When a two-dimensional structure of 1T-CrTe2 (1-layer-thick film) is calculated with HSE06, the largest spin moment on one atom is 3.196 μB.

When Zn2SiGeP4 (I-4) is calculated with optB86b-vdW+U, the volume is 19.5 Å³/atom.

We ran GW (G₀W₀@PBEsol) on zinc blende AlP (F-43m) and found that its calculated band gap is 2.24 eV. Experimentally, it has a band gap of 2.52 eV.

When a (001) slab of Nb-Al compound NbAl12 (Im-3) (film 11.4 angstroms in thickness) is calculated with optB88-vdW, the density of states within about 0.2 eV of the Fermi level is 0.418 states/eV per atom.

When a neutral cerium vacancy (4-fold site) in CeOS (P3m1) (36-atom simulation cell, with respect to the elemental phases) is calculated with SevenNet-l3i5+D3(BJ) (machine-learned potential), the defect formation energy is 8.10 eV.

We ran PBEsol on the (11-20) surface of InGaNAs (P3m1) (5.6 Å film) and found that its ionization energy is 5.14 eV.

When Fe substituting for Ni in NiZnAl4 (I422) (1 in 4) is calculated with PBEsol, the density of states within about 0.4 eV of the Fermi level is 0.403 states/eV per atom.

We ran PBEsol on Ni2ThB2C (Fmmm) and found that its density of states within about 0.4 eV of the Fermi level is 0.506 states/eV per atom.

We ran r²SCAN on a sheet of TaS2 and found that its work function is 5.11 eV.

When a neutral sulfur vacancy (site 1 of 4) in ordered W0.75Mo0.25S2 (P-6m2) (48-atom simulation cell, with respect to the elemental phases) is calculated with PBE+D3(BJ), the defect formation energy is 3.48 eV.

We ran HSE06@PBE on Ga4Se3S (P3m1) and found that its calculated widest gap near the Fermi level is 1.716 eV and its calculated gap between filled and empty levels is 1.716 eV.

We ran PBEsol on bismuth at the tin position (next to 11 Ag and 1 Cu) in Ag-Cu-Sn compound Ag5CuSn2 (P21/m) (25% Bi doping) and found that its lattice constant a is 5.994 Å, its lattice constant b is 4.679 Å, its lattice constant c is 10.21 Å, its mean distance from the doped site to its 12 nearest neighbours is 3.008 Å and its change in volume per atom is 2.409 %.

We ran PET-OMAD-S (machine-learned potential) on MoWGeSi3 (Amm2) and found that its bulk modulus is 202 GPa.

We ran PBEsol on MgCdZn2O4 (I-42m) and found that its density is 5.368 g/cm³, its mean distance to the nearest neighbour is 1.998 Å, its lattice constant a is 4.711 Å, its lattice constant c is 9.242 Å, its mean distance from Cd to its 4 nearest neighbours is 2.184 Å and its mean distance from Mg to its 4 nearest neighbours is 1.965 Å.

We ran LDA on a two-dimensional structure of C (R-3m) (5 monolayers) and found that its work function is 4.52 eV. In the lab, C (graphene) shows a work function of 4.56 eV (monolayer, one layer, transferred onto Al2O3/Al foil, KPFM).

When a (001) slab of potassium fluoride KF (Fm-3m) (film 10.8 angstroms in thickness) is calculated with HSE06@PBE, the calculated band gap is 7.10 eV. Measurements on bulk KF (rocksalt, Fm-3m) find a band gap of 10.7 eV.

When an aluminum substitutional in Ge (Ia-3) (1/32 substitution) is calculated with MACE-MPA-0 (machine-learned potential), the substitution energy is 0.13 eV.

When B substituting for Si (site 2 of 2) in SnSi2Ge3 (P3m1) (1 in 8) is calculated with PBEsol, the density of states within about 0.4 eV of the Fermi level is 0.098 states/eV per atom.

We ran AM05 on tellurium at the bromine position in rock salt LiBr (Fm-3m) (1/16 substitution) and found that its substitution energy is 3.45 eV.

When rock salt CaO(001) surface (film 9.6 angstroms in thickness) is calculated with HSE06@PBE, the calculated smallest direct gap is 4.292 eV. When bulk CaO (NaCl structure, Fm-3m) is measured, the smallest direct gap is 6.88 eV (2 K, at X).

When the (10-10) surface of hexagonal InGaO3 (P63/mmc) (11.5 Å film) is calculated with PBE (remark: doubtful: it includes the strain energy of another functional's geometry), the surface energy is 0.90 J/m2.

We ran r2SCAN+rVV10 on MoW3Se4Te3S (Pm) and found that its hole mass (harmonic mean over directions) is 1.018 m_e.

When Ge2Si9C (P3m1) is calculated with PBEsol (remark: doubtful: the average over energy may be far from the value at the Fermi level itself, and can even change the other way), the density of states within about 0.4 eV of the Fermi level is 0.088 states/eV per atom.

We ran PBE0@PBE on the (110) surface of zinc-blende CdTe (F-43m) (7.0 Å film) and found that its electron affinity is 3.27 eV. In experiments on CdTe (cubic, F-43m), the electron affinity is 4.4 eV.

When MoSeTe (C2/m) is calculated with GLLB-SC, the calculated band gap is 1.16 eV.

When the titanium tantalum silicide TiTaSi4 (Amm2) is calculated with vdW-DF-cx, the calculated band gap is 0.00 eV.

We ran PBEsol on a (001) slab of Ru-Ga-Bi compound Ru2GaBi (P21) (film 15.2 angstroms in thickness) and found that its density of states within about 0.2 eV of the Fermi level is 0.955 states/eV per atom.

We ran PBEsol on a (110) slab of rubidium sodium titanium fluoride RbNaTiF6 (F-43m) (film 12.0 angstroms in thickness) (remark: doubtful: it includes the strain energy of another functional's geometry) and found that its surface energy is 0.28 J/m2.

When a (110) slab of Sc-Ag compound ScAg2 (I4/mmm) (film 10.1 angstroms in thickness) is calculated with PBE, the density of states within about 0.2 eV of the Fermi level is 0.698 states/eV per atom.

We ran PBE on BiTlSSe (C2/m) and found that its lattice constant a is 15.26 Å, its lattice constant b is 4.229 Å, its lattice constant c is 7.308 Å, its density is 7.476 g/cm³, its mean distance to the nearest neighbour is 2.982 Å and its β of the conventional cell is 98.96 °.

When the (10-10) surface of TaN (P63/mmc) (10.1 Å film) is calculated with PBE, the mean distance to the nearest neighbour is 2.174 Å, the distance between the film's outermost nuclei is 8.956 Å and the shortest distance between two atoms is 2.136 Å.

When GaAlAsSb (Pm) is calculated with r²SCAN, the calculated widest gap near the Fermi level is 0.518 eV and the calculated gap between filled and empty levels is 0.518 eV.